{"compound": "N vacancy with added H near the Si3N4/Si(001) interface", "system": "in the silicon, 0.1 Å away from interface 1", "method": "HISS", "remark": "one site in one model; not checked against measurements", "hydrogen binding energy referenced to the free atom for a Fermi level at the silicon valence band edge (positive when bound) [eV]": 3.12}
{"compound": "gaseous Ca(allyl)", "system": "name: (allyl)calcium", "method": "B2GP-PLYP-D3(BJ)//ωB97X-D3(BJ)", "remark": "not checked against measurements", "VIE [eV]": 5.37, "IE_ad [eV]": 5.32, "vertical first electron affinity [eV]": 0.68, "adiabatic EA [eV]": 0.79, "anion vertical electron detachment energy (VEDE) [eV]": 0.81}
{"compound": "Cu/o-HfO2/Cu stack in short circuit ((001)-oriented Pca2_1 film, (111)-oriented metal)", "system": "8 cation planes thick, fcc Cu strained to fit the film, abrupt single-domain model, polarization counted from cubic fluorite, planes counted from the interface that the polarization points away from", "method": "r2SCAN+rVV10", "remark": "not checked against measurements; the electrode is strained by up to 5.3%", "average Bader charge of the cations in cation plane 1 [e]": 2.58, "average Bader charge of the cations in cation plane 2 [e]": 2.67, "average Bader charge of the cations in cation plane 3 [e]": 2.66, "average Bader charge of the cations in cation plane 4 [e]": 2.67, "average Bader charge of the cations in cation plane 5 [e]": 2.67, "average Bader charge of the cations in cation plane 6 [e]": 2.67}
{"compound": "homogeneous gas reaction of RhCl(PF3) with N2O yielding RhOCl(PF3) and N2 by transfer of an oxygen atom", "method": "ωB97M-V//ωB97X-D3(BJ)", "remark": "this method missed its lab check on activation energies", "activation enthalpy ΔH‡ at 298 K for the triplet pathway from isolated reactants [kJ mol⁻¹]": 75.9}
{"compound": "isolated system of one neutral phosphorus atom and one neutral chlorine atom", "system": "lowest-energy electronic solution found, vs. two non-interacting atoms", "method": "scalar-relativistic LDA", "remark": "not checked against measurements", "energy relative to the separated atoms at R = 0.15 Å [eV]": 9208.3, "energy relative to the separated atoms at R = 0.2 Å [eV]": 5307.9, "energy relative to the separated atoms at R = 0.25 Å [eV]": 3333.7, "energy relative to the separated atoms at R = 0.3 Å [eV]": 2260.3, "energy relative to the separated atoms at R = 0.35 Å [eV]": 1640.7, "energy relative to the separated atoms at R = 0.4 Å [eV]": 1193.7}
{"compound": "clean W(110)", "system": "tetrakis(tert-butoxo)hafnium adsorbed on a full inhibitor layer of butanal (bound by butanal → C4H7O* + ½ H2; 4.0 per nm²), less one molecule per cell,, supercell area of 1.48 nm²", "method": "transition-state theory on optB88-vdW//r2SCAN+rVV10", "remark": "not checked against measurements; with estimated vibrations", "Arrhenius activation energy of molecular desorption at 250 °C [eV]": 1.33, "log10 k_des (k_des in s⁻¹) for desorption of the intact molecule at 150 °C": 4.9, "log10 k_des (k_des in s⁻¹) for desorption of the intact molecule at 250 °C": 8.0, "log10 k_des (k_des in s⁻¹) for desorption of the intact molecule at 350 °C": 10.0}
{"compound": "F-covered Cu(111) at a coverage of 1.5 F atoms/nm², starting from the clean surface", "system": "cell area 0.66 nm²", "method": "r2SCAN+rVV10", "remark": "from a provisional projection", "average per-bond ICOHP of a 3-fold copper-coordinated fluorine adatom at an fcc site (F–Cu bonds) [eV]": -1.06, "mean F–Cu bond index ICOBI at the fcc adsorption site (added F coordinated by 3 Cu)": 0.11}
{"compound": "*MoF5 + *SiH3 → *MoF4 + *SiH3F on Si-terminated tetragonal-phase MoSi2(112)", "method": "rev-vdW-DF2", "remark": "this method missed its lab check; no saddle, as the path falls straight to the products; further bonds break past the saddle", "peak energy of the proposed reaction pathway with respect to the separately adsorbed reactants [eV]": 0.47}
{"compound": "reaction [MoF3(OH)(H2O)2] + HF ⇌ [MoF4(H2O)2] + H2O in aqueous solution", "method": "r2SCAN-D4/SMD//B3LYP-D4 with 12 explicit outer waters", "remark": "not checked against measurements, and ωB97M-V/SMD's mean absolute error on binding constants is 1.8 log units", "log10 equilibrium constant (25 °C)": 2.1}
{"compound": "one oxygen atom introduced into the amorphous TiN structure", "system": "in one cell, at the highest saddle of the easiest endless path, with nearby atoms Ti 1.90, Ti 1.95, Ti 1.97, Ti 2.13 Å away, without zero-point energy", "method": "RPBE on rescaled r2SCAN geometries", "remark": "not checked against measurements; a most stable site has a host atom moved to another place, and a lower one may have been missed; for H in metallic glasses such barriers are mostly above the measured ones; a learned potential made the glass", "energy barrier to diffusion E_diff [eV]": 3.32}
{"compound": "single Mg adatom on freestanding single-layer h-BN with an N-centred tetravacancy (central N and its three neighbours removed)", "system": "adsorption site, 68-atom periodic sheet", "method": "HSE06+rVV10 on r2SCAN+rVV10 geometries", "HOMO energy relative to the vacuum level on the atom's side [eV]": -6.38, "ε_LUMO relative to E_vac on the atom's side [eV]": -5.41}
{"compound": "defect complex of an oxygen vacancy and an added nitrogen atom near the a-Al2O3/a-InGaZnO4 heterointerface", "system": "2.5 Å into the a-InGaZnO4 from interface 2", "method": "HISS", "remark": "one site in one model; the glass itself may hold the carrier; includes a wider rearrangement of the stack; the same calculation in HSE06 missed its lab check", "thermodynamic charge-state transition energy (+2/-1) measured from the valence band top of amorphous InGaZnO4 [eV]": 2.65}
{"compound": "first transition state in the aqueous oxidation of the Ge-Si bond of Ge(OSiH3)3-SiH3 (a cluster model of SiGe under its native oxide) by HO2⁻", "system": "3 further explicit waters, etchant at 1 mol/L, multistep oxidation; at this point: Ge-O forms", "method": "B3LYP-D4/C-PCM", "remark": "the vibrations don't confirm a saddle", "Ge–Si(leaving group) distance [Å]": 2.390, "magnitude of the imaginary frequency ν‡ [1/cm]": 23, "length of the partially formed Ge-O bond [Å]": 3.274, "forming bond–leaving group bond angle [degrees]": 74}
{"compound": "Al solute at the Ir Σ5(210)[001] STGB (fcc)", "system": "replacing Ir, 1.21 solute atoms per nm²", "method": "LAK + Landauer transport", "remark": "the same calculation in r2SCAN missed its lab check on pure metals' clean boundaries; may not be converged", "added area-specific resistance vs. the undoped boundary [fΩ m²]": 0.122, "AR [fΩ m²]": 0.607, "mean electron reflection probability [%]": 55.1, "ballistic Landauer conductance per unit area [×10¹⁵ S/m²]": 0.9075}
{"compound": "a-InGaZnO4 at a low density of 5.24 g/cm³", "system": "O atom (bonded to 3 In and 1 Ga; 3.18 Å from the defect) at interstitial H (charge +1; as a hydroxyl; nearest metals In at 2.6 Å, In at 2.7 Å, In at 2.7 Å, Zn at 2.7 Å and Zn at 3.6 Å)", "method": "HSE06 on r2SCAN geometries", "remark": "such values missed their lab check; a learned potential made the glass", "C_Q(¹⁷O) [MHz]": -2.58}
{"compound": "W (single atom) / free-standing pristine 1L 1H-MoS2", "method": "RPBE on r2SCAN+rVV10 geometries", "remark": "the same calculation in r2SCAN+rVV10 missed its lab check; a lower state that displaces an atom of the sheet isn't counted", "binding strength at the deepest site, measured from the isolated atom (positive if bound) [eV]": 2.83}
{"compound": "amorphous In-Ga-Zn oxide (In:Ga:Zn = 1:3:6)", "system": "metal with a share of the trapped electrons at an O vacancy (charge 0)", "method": "LAK ΔSCF on r2SCAN geometries", "remark": "not checked against measurements; a learned potential made the glass; some sites may ionize in a larger cell; some sites include a lasting rearrangement of the glass", "mean Ga 2p core-level binding-energy shift over 19 Ga sites (relative to the Ga mean in the defect-free film) [eV]": -0.28, "Ga 2p BE shift vs. the defect-free film's Ga mean (lowest of 19 Ga sites) [eV]": -0.97, "highest Ga 2p core-level shift among 19 Ga sites, relative to the mean Ga 2p binding energy of the defect-free film [eV]": 0.71, "1σ spread of the Ga 2p core-level binding-energy shift over 19 sites where that atom is Ga [eV]": 0.36}
{"compound": "MoS2", "space_group": "P63/mmc", "system": "cleavage on the (0001) plane, 2H polytype, cut between atomic planes 3.10 Å apart, with S outermost on both sides", "method": "r2SCAN+rVV10", "rigid-body separation energy E_sep at a crack opening of 0.15 Å [J/m^2]": 0.008, "rigid-body separation energy E_sep at a crack opening of 0.3 Å [J/m^2]": 0.026, "rigid-body separation energy E_sep at a crack opening of 0.45 Å [J/m^2]": 0.051, "rigid-body separation energy E_sep at a crack opening of 0.6 Å [J/m^2]": 0.078, "rigid-body separation energy E_sep at a crack opening of 0.64 Å [J/m^2]": 0.085, "rigid-body separation energy E_sep at a crack opening of 0.8 Å [J/m^2]": 0.114}
{"compound": "dried amorphous SiO2, with strained, exposed Si and 1.4 free OH per nm²", "system": "C atom (bonded to 2 H, C and N; one of 2 alike) of intact adsorbed SiMe3(NEt2), coverage 0.69 per nm²", "method": "PBEsol ΔSCF on r2SCAN+rVV10 geometries", "remark": "its lab check passed, but had no case like this; one small patch, and a learned potential made the glass; the surface is metastable, as it has a lower form", "BE(C 1s) relative to E_vac of the surface prior to adsorption (single-line experimental calibration) [eV]": 291.78}
{"compound": "the gas-phase reaction HfMe4 + H2S → HfMe3(SH) + CH4", "method": "r2SCAN-D4//PBE0-D3(BJ)", "remark": "not checked against measurements; a structure keeps a stray imaginary mode", "ΔrH(298 K) [kJ mol⁻¹]": -143.2}
{"compound": "CH3NC(CH3)NCH2* dissociation into CH3CNCH2* and CH3N* on the Ni/Si-terminated NiSi(111) surface", "method": "RPBE//rev-vdW-DF2", "remark": "the surface itself rearranges", "barrier height from the adsorbed reactant to the transition state [eV]": 1.30, "E_TS relative to the gas-phase reactant [eV]": -0.56}
{"compound": "TaHBr4* + H* → TaBr4* + H2* on Al-terminated Al3Ta(110)", "method": "rev-vdW-DF2", "remark": "this method puts whole depositions too far uphill", "energy change of the surface reaction, each species adsorbed on its own [eV]": -0.16}
{"compound": "Si(001)-(2×1):H with one Ge atom immediately below the reaction site, which is itself not part of the H coverage", "system": "reaction Ge2H6(g) → GeH3* + GeH3* (dissociative adsorption) at the two atoms of one dimer (bare Si and bare Si), surface supercell of 2.36 nm²", "method": "r2SCAN+rVV10", "change in the pre-reaction adsorption energy on including ZPE [eV]": 0.01, "zero-point vibrational energy (ZPVE) correction to the reaction energy of the product relative to the separated reactants [eV]": 0.03}
{"compound": "the gas-phase dissociative electron attachment e⁻ + Se(OMe)2 → Se(OMe) + OCH3⁻", "method": "CCSD(T)//ωB97X-D3(BJ)", "remark": "not checked against measurements", "0 K thermochemical threshold energy [eV]": 0.96}